| Formula | Symmetry | Case | Theory | Remark | Result |
|---|---|---|---|---|---|
| NH₂O⁻ attack on cluster-modeled low-k organosilicate (Si(OSiH₃)(OH)₂-CH₃) in water with Si-C bond rupture | - | with 3 extra explicit water molecules and 1 M etchant, via an associative route | PBE0-D3(BJ)/SMD//B3LYP-D4 | this method missed its lab check | Gibbs energy of the reactant complex relative to the separated reactants (25 °C) -23.7 kJ/mol; Gibbs energy of the first transition state relative to the separated reactants (Si-O forms, 25 °C) 28.2 kJ/mol; Gibbs energy of the intermediate relative to the separated reactants (adduct, 25 °C) 17.2 kJ/mol; Gibbs energy of the second transition state relative to the separated reactants (Si-C breaks and H transfer, 25 °C) 130.6 kJ/mol; Gibbs energy of the product complex relative to the separated reactants (25 °C) -87.8 kJ/mol |
| monoclinic HfO2 | P21/c | Nb on Hf's site next to Si on Hf's site, charge -2, spin 1/2, about C1 symmetry, nucleus: Hf with 7 O at 2.04 to 2.23 Å, 5.21 Å from the atom with the most spin | DD-PBE0 on HSE06 geometries | may be spin-contaminated | net spin on the atom (in its Voronoi cell) -0.009 electrons |
| TiSi2 | Cmcm | Ru migration by the vacancy mechanism, on Ti's site, paired with a vacancy of Ti, axes a < c < b | r²SCAN | not checked against measurements | solute-vacancy binding energy (positive if they attract) 0.11 eV |
| Co (cobalt) | Fm3̄m | F_Co–O_i pair (with F off-center), pair at 2.43 Å in a cell of 108 lattice sites, no bridging host atoms, 4 Co in the first shell of F, 5 in that of O | RPBE on rescaled r²SCAN geometries | not checked against measurements; may include binding to the vacancy beside F; the interaction reaches far, so further shells and periodic images may matter | binding energy (positive if they attract) 1.038 eV |
| wurtzite zinc oxide | P6₃mc | Au atom occupying a Zn lattice site (Au_Zn), off-centre Au configuration, q = +1, n_def = 1 × 10^20 cm^-3, phonon–electron scattering omitted | r²SCAN + T-matrix and Boltzmann transport | this method missed its lab check on dopants that give free carriers; the defect's scattering is probably a little low; the longest shear waves are probably too slow; sensitive to a small gap between the defect's levels | mean phonon-defect scattering rate from the force-constant change alone (0.5 THz) 0.027 ns⁻¹; mean phonon-defect scattering rate from the force-constant change alone (1 THz) 0.37 ns⁻¹ |
| Cu | Fm-3m | ordered alloy with Ca on 1 of 16 Cu sites, neutral Cu15Ca cell of symmetry Im-3m | GGA-PBEsol | - | mean lattice constant a (of the host's cell) 3.654 Å |
| hexagonal gallium nitride | - | Ca–S defect pair (Ca_Ga–S_N), charge 0, C3v symmetry, local vibrational mode: the 2nd highest of 2, mainly a stretch of Ga-S, degenerate, in a phonon gap | r²SCAN | its lab check passed, but had no case like this | harmonic wavenumber 412 cm-1; harmonic wavenumber (³⁴S in place of ³²S at the defect's S) 403 cm-1 |
| bare GeO₂ rutile (110) | - | etch step CH3F(g) → CH3 (on 1 O) + F (on 1 Ge) (CH3F breaking its C-F bond), cell area 1.07 nm² | HSE06-D3(BJ)//r²SCAN+rVV10 | not checked against measurements; sensitive to the slab's thickness | activation barrier (from the adsorbed state) 1.71 eV; transition-state energy (relative to the separated reactants) 1.01 eV; reverse barrier 2.92 eV |
| InP (110) surface, bare before adsorption, with 10.9 × 10¹⁴ H atoms/cm² adsorbed | - | 1.47 nm² supercell | RPBE//r²SCAN+rVV10 | a rebuilt layer, which a real surface needn't reach; r2SCAN+rVV10 missed its lab check on level shifts | shift of the vacuum level from the unmodified surface (against the potential deep in the slab) -0.62 eV |
| (001)-oriented polar orthorhombic Hf₀.₅Zr₀.₅O₂ (space group Pca2_1) between short-circuited (110)-oriented molybdenum electrodes | - | 8 cation planes thick, ordered alloy, bcc Mo strained to fit the film, abrupt single-domain model, polarization counted from cubic fluorite, with Hf in place of all the outermost cations at its top interface, polarized away from the top interface | LDA on r²SCAN+rVV10 geometries | the same calculation in HSE06 missed its lab check | electron barrier (interface that the polarization points away from) 1.24 eV; electron barrier (interface that the polarization points toward) 1.33 eV; hole barrier (interface that the polarization points away from) 2.74 eV; hole barrier (interface that the polarization points toward) 2.65 eV |
| aqueous conversion of [Hf(HPO4)(H2PO4)(OH)3(H2O)]²⁻ (octahedral, singlet, ligand bound by 2 phosphoryl O, protonated at phosphoryl O ×3) to [Hf(HPO4)(H2PO4)(OH)3(H2O)2]²⁻ (pentagonal bipyramidal, singlet, ligand bound by 2 phosphoryl O, protonated at phosphoryl O ×3) | - | balanced by liquid water; ligand, in any protonation state: phosphate | ωB97M-V/SMD//B3LYP-D4 with 12 explicit outer waters and a learned potential's vibrations | not checked against measurements; unsure by about 10 kJ/mol | standard Gibbs energy change at 25 °C 14.0 kJ/mol |
| H_i in a-SnO₂ | - | sample mean | HISS | a learned potential made the glass; not checked against measurements; some of its traps are shallow in r2SCAN, and may ionise in a larger cell | transition level below conduction band (+1/-1, between each charge's most stable site) -0.37 eV |
| Ir(CH₂CHCH₂)₃* → Ir(CH₂CHCH₂)₂(CH₂CCH₂)* + H* on Ir(111) precovered with 3.7 NH/nm² | - | supercell area of 1.61 nm² | harmonic transition-state theory on rev-vdW-DF2 | this method missed its lab check on clean surfaces' barriers; counts from the reactant's rearranged layer; the top may be too high, as its layer is in a higher form than the reactant's; the search may have missed a lower arrangement of the layer; the barrier may be too low, as DFT didn't follow the whole path; any barrier to entering the layer is left out; may be too fast, as any rise to the separated fragments isn't counted | log10 of the reaction probability per collision from the gas (300 °C, if the layer doesn't block it) -1.5 |
| dimerized Ge(100)-(2×1) with one terminal Ge-H bond per dimer atom | - | etch step (*Ge)2(*GeH)GeI + HI(g) → (*Ge)2GeI2 + *GeH2 (HI breaking the Ge-Ge dimer bond), cell area 1.28 nm² | r²SCAN+rVV10 | - | length of the new Ge-I bond in the product 2.57 Å; length of the new Ge-H bond in the product 1.52 Å |
| AlN (aluminum nitride) | F4̄3m | stretched along [100], otherwise unconstrained | r²SCAN | - | true tensile stress (at 1% tensile strain) 2.04 GPa; true tensile stress (at 2.5% tensile strain) 5.38 GPa; true tensile stress (at 5% tensile strain) 11.6 GPa; true tensile stress (at 7.5% tensile strain) 18.4 GPa; true tensile stress (at 10% tensile strain) 25.8 GPa; true tensile stress (at 12.5% tensile strain) 33.5 GPa |
| monoclinic zirconia | P2₁/c | Nb–Si defect pair (Nb_Zr–Si_Zr), lowest-energy configuration for each charge state | r²SCAN | not checked against measurements | relaxation volume (charge 0) 0.4 Å³ |
| LiF (lithium fluoride) | Fm3̄m | stretched along [100], otherwise unconstrained | r²SCAN | - | transverse strain (along [010], at 1% tensile strain) -0.2 %; transverse strain (along [010], at 2.5% tensile strain) -0.6 %; transverse strain (along [010], at 5% tensile strain) -1.2 %; transverse strain (along [010], at 7.5% tensile strain) -1.6 % |
| substitutional N on a threefold-coordinated Si site with three Si neighbors near the Si₂N₂O/Si(001) interface | - | located in Si, interface 2 at a distance of 1.0 Å | HSE | one site in one model | net spin moment (charge state 0) 0.00 μB; length of the N atom's shortest bond, to Si (charge state 0) 1.871 Å; intrinsic atomic orbital (IAO) charge of the N atom (charge state 0) -0.94 e |
| zinc-blende Ge₀.₅Si₀.₅ | - | W atom occupying a Ge lattice site (W_Ge), ordered model, q = -2, n_def = 1×10²⁰ cm⁻³, without phonon-carrier scattering | PBEsol (partly with r²SCAN force constants) + T-matrix and Boltzmann transport | the same calculation in r2SCAN missed its lab check on dopants that give free carriers; from a small supercell, whose images affect the defect strongly; the real, disordered material conducts heat much less well | mean phonon-defect scattering rate (0.5 THz) 0.063 ns⁻¹; mean phonon-defect scattering rate (1 THz) 1.2 ns⁻¹; mean phonon-defect scattering rate (1.5 THz) 12 ns⁻¹; mean phonon-defect scattering rate (2 THz) 180 ns⁻¹; mean phonon-defect scattering rate (3 THz) 91 ns⁻¹; mean phonon-defect scattering rate (4 THz) 74 ns⁻¹ |
| SiH₃Cl(a) → SiH₂Cl(a) + H(a) on Si-terminated Mo₃Si(110) predosed to a coverage of 8.9 Cl atoms/nm² | - | supercell area of 1.35 nm² | RPBE//rev-vdW-DF2 | not checked against measurements | reaction energy (each species adsorbed separately) 1.66 eV |
| wurtzite indium nitride | P6₃mc | Mo atom occupying an In lattice site (Mo_In), net charge +3 per defect, number density 1 x 10^20/cm^3, scattering by free charge carriers excluded | PBEsol (partly with r²SCAN force constants) + T-matrix and Boltzmann transport | the same calculation in r2SCAN missed its lab check on dopants that give free carriers; the defect's scattering is probably a little low; the change in the bonds probably reaches beyond the atoms calculated; from a small supercell, whose images affect the defect strongly; the host's gap nearly or wholly closes in this functional | mean phonon-defect scattering rate from the force-constant change alone (0.5 THz) 0.025 ns⁻¹; mean phonon-defect scattering rate from the force-constant change alone (1 THz) 0.43 ns⁻¹; mean phonon-defect scattering rate from the force-constant change alone (1.5 THz) 2.7 ns⁻¹; mean phonon-defect scattering rate from the force-constant change alone (2 THz) 11 ns⁻¹; mean phonon-defect scattering rate from the force-constant change alone (3 THz) 65 ns⁻¹; mean phonon-defect scattering rate from the force-constant change alone (4 THz) 81 ns⁻¹ |
| zinc-blende ZnS(110), with one H2S for each top Zn, a third of them split into SH and H | - | band of the Mo-Cl stretch of Cl bonded to Mo (mixed with the skeletal bend at Mo bonded to Cl, two O and S; one mode per cell) at the reacting site after the step S-H* + MoO2Cl2 → S-MoO2Cl* + HCl, 1.2 nm² cell | GGA-PBEsol | not checked against measurements; the product may have lower forms | infrared intensity (per cell, field normal to the surface) 1.7 km/mol |
| SiH(CH₃)₃* → Si(CH₃)₃* + H* on Mo(110) precovered with 5.3 Br/nm² | - | supercell area of 1.12 nm² | harmonic transition-state theory on r²SCAN+rVV10//rev-vdW-DF2 | the same calculation in rev-vdW-DF2 missed its lab check on clean surfaces' barriers; the layer rearranges into a higher form than its reference, and a lower one may exist; may be too fast, as any rise to the separated fragments isn't counted | log10 of the forward rate constant in s⁻¹ (200 °C) 11.1; log10 of the forward rate constant in s⁻¹ (300 °C) 11.2; log10 of the forward rate constant in s⁻¹ (400 °C) 11.3 |
| gas-phase dissociative electron attachment e⁻ + ZrCpBr2 → ZrCpBr + Br⁻ | - | - | CCSD(T)//ωB97X-D3(BJ) | not checked against measurements | thermochemical threshold energy at 0 K 1.22 eV |
| 4H-silicon carbide | P6₃mc | O–Ti defect pair (O_C–Ti_Si), lowest-energy configuration for each charge state | DD-r²SCAN | not checked against measurements | transition level above valence band (+2/+1) 1.69 eV; pressure coefficient of the transition level's height above the valence band (+2/+1) 8 meV/GPa; pressure coefficient of the transition level's depth below the conduction band (+2/+1) -5 meV/GPa |
| W2C | P-31m | Ir migration by the vacancy mechanism, on W's site, paired with a vacancy of W, rich limits set by the pure elements or spontaneous vacancies, ignoring other compounds | optB86b-vdW on r²SCAN geometries | the same calculation in r2SCAN missed its lab check; diffusion in real samples may be far faster | activation energy of diffusion with equilibrium vacancies (W-rich) 4.12 eV; activation energy of diffusion with equilibrium vacancies (C-rich) 4.04 eV |
| c-indium oxide | - | Ga–N defect pair (Ga_In–N_O), charge +2, spin 1/2, on the In site with 6 O at a mean 2.19 Å, about C1 symmetry, nucleus: In with 5 O at 2.16 to 2.18 Å and 1 N at 2.54 Å, 2.54 Å from the atom with the most spin | HSE | the isotropic part lacks core polarization | isotropic ¹¹⁵In hyperfine coupling a -59.8 MHz; axial ¹¹⁵In hyperfine coupling b (A∥ = a + 2b) -1.51 MHz |
| bare W(110) | - | Ta atom (bonded to 5 N, and to 3 W of the surface) of intact adsorbed Ta(NMe2)5, coverage 0.88 per nm² | RPBE ΔSCF on r²SCAN+rVV10 geometries | its lab check passed, but had no case like this; partly dissociated, with a bond stretched by over 18%; its calibration, in a metal, may not carry over; at best metastable, as a reacted form is lower; less sure for a transition metal in a compound | core-level Ta 4f7/2 binding energy (from the Fermi level, calibrated to one measured line) 23.68 eV |
| amorphous In-Ga-Zn-O (In:Ga:Zn = 1:1:2) | - | Ga atom (bonded to 4 O; 3.39 Å from the defect) at interstitial H (charge +1; as a hydroxyl; nearest metals Zn at 2.4 Å, Zn at 2.6 Å, Ga at 2.6 Å, In at 2.8 Å and Ga at 2.8 Å) | HSE06 on r²SCAN geometries | such values missed their lab check; a learned potential made the glass | quadrupole coupling C_Q of ⁷¹Ga -9.8 MHz |
| Si₃N₄/GaN (polar faces) | - | Ga atom (bonded to 3 N at 1.94 to 1.97 Å; 1.9 Å from the defect's centre; 4.0 Å into the GaN from the interface at the N face (000-1) of GaN) at an N vacancy (charge +1; 3.3 Å into the GaN from the interface at the N face (000-1) of GaN) in a stack | r²SCAN ΔSCF on HSE06 geometries | atoms' shifts narrowly missed their lab check; one small model of the interface | core-level Ga 2p binding-energy shift (relative to the mean line inside the GaN without the defect) 0.44 eV |
| amorphous ternary oxide containing gallium and zinc in a mole ratio of 2 to 1 | - | Ga atom (bonded to 4 O; 3.29 Å from the defect) at an O vacancy holding two H (charge +2; as one H on metal and a hydroxyl; the missing O was bonded to 2 Ga and 1 Zn; nearest metals Ga at 1.7 Å, Zn at 2.0 Å, Ga at 2.5 Å, Zn at 2.9 Å and Ga at 3.1 Å) | r²SCAN | not checked against measurements; a learned potential made the glass; includes a lasting rearrangement of the glass; without the cell's charged background, about 0.2 eV higher per unit of positive charge; with the core hole its sign may differ | initial-state Ga 1s binding-energy shift (relative to its element's mean in the defect-free film) 0.53 eV; initial-state Ga 1s binding-energy shift (relative to the same atom without the defect) 0.15 eV |
| reaction Co(Cp)* + H* → Co* + CpH* on Co/Si-terminated CoSi2(110) | - | - | rev-vdW-DF2 | the saddle is only one stage's, and another may be higher; DFT didn't follow the whole path | Co-C distance in the transition state (breaking bond) 2.21 Å; C-H distance in the transition state (forming bond) 1.47 Å; magnitude of the transition state's imaginary frequency (rigid slab) 1135 cm-1; net Bader charge on the adsorbate in the transition state -0.31 e; zero-point correction to the forward barrier -0.08 eV |